Computed values

According to PET-OMAD-S (machine-learned potential), VHfNbC3 (P-3m1) has a shear modulus (VRH average) of 172.4 GPa, an isotropic Young's modulus in the Voigt–Reuss–Hill (VRH) scheme of 425.2 GPa, an elastic stiffness coefficient c11 of 484.4 GPa, an elastic stiffness coefficient c12 of 141.5 GPa, an elastic stiffness coefficient c13 of 171.8 GPa and an elastic stiffness coefficient c33 of 455.0 GPa.
At the r²SCAN level, Ag2MgGeS4 (P-42m, no. 111) shows a shear modulus (VRH average) of 17.45 GPa, an isotropic Young's modulus in the Voigt–Reuss–Hill (VRH) scheme of 47.80 GPa, an elastic stiffness coefficient c11 of 74.28 GPa, an elastic stiffness coefficient c12 of 55.54 GPa and an elastic stiffness coefficient c13 of 52.57 GPa.
At the PET-OMAD-S+D3(BJ) (machine-learned potential) level, Cd3HgSeTe3 (P3m1, no. 156) shows a shear modulus (VRH average) of 11.53 GPa, an isotropic Young's modulus in the Voigt–Reuss–Hill (VRH) scheme of 31.99 GPa, an elastic stiffness coefficient c11 of 63.79 GPa, an elastic stiffness coefficient c12 of 45.01 GPa, an elastic stiffness coefficient c13 of 32.42 GPa and an elastic stiffness coefficient c33 of 79.63 GPa.
At the PET-OMAD-S (machine-learned potential) level, In4PBi2Sb (P-4m2, no. 115) shows a shear modulus (VRH average) of 17.00 GPa, an isotropic Young's modulus in the Voigt–Reuss–Hill (VRH) scheme of 44.86 GPa, an elastic stiffness coefficient c11 of 67.32 GPa, an elastic stiffness coefficient c12 of 22.35 GPa, an elastic stiffness coefficient c13 of 34.35 GPa and an elastic stiffness coefficient c33 of 55.61 GPa.
According to PBEsol, PbAl2HfSe6 (R-3) has a shear modulus (VRH average) of 25.17 GPa, an isotropic Young's modulus in the Voigt–Reuss–Hill (VRH) scheme of 63.00 GPa, an elastic stiffness coefficient c11 of 94.10 GPa, an elastic stiffness coefficient c12 of 30.20 GPa, an elastic stiffness coefficient c13 of 21.13 GPa and an elastic stiffness coefficient c33 of 59.16 GPa.
According to PET-MAD-S 1.6+D3(BJ) (machine-learned potential), Bi4Se4ICl3 (Cm) has a shear modulus (VRH average) of 11.97 GPa, an isotropic Young's modulus in the Voigt–Reuss–Hill (VRH) scheme of 30.11 GPa, a highest Γ-point phonon frequency of the simulation cell of 207.4 cm⁻¹, a ΔE_mix vs. P63mc BiSeI and P63mc BiSeCl of 4.961 meV atom⁻¹ and an isotropic Poisson ratio (VRH) of 0.258.
According to MACE-MPA-0 (machine-learned potential), Ga2ZnMgSr (I-4m2, no. 119) has a shear modulus (VRH average) of 25.80 GPa, an isotropic Young's modulus in the Voigt–Reuss–Hill (VRH) scheme of 64.33 GPa, an elastic stiffness coefficient c11 of 70.92 GPa, an elastic stiffness coefficient c12 of 25.55 GPa, an elastic stiffness coefficient c13 of 31.21 GPa and an elastic stiffness coefficient c33 of 63.63 GPa.
According to PBEsol, Ba3SeO6 (R-3, no. 148) has a shear modulus (VRH average) of 25.22 GPa, an isotropic Young's modulus in the Voigt–Reuss–Hill (VRH) scheme of 70.10 GPa, an elastic stiffness coefficient c11 of 143.5 GPa, an elastic stiffness coefficient c12 of 87.14 GPa and an elastic stiffness coefficient c13 of 85.64 GPa.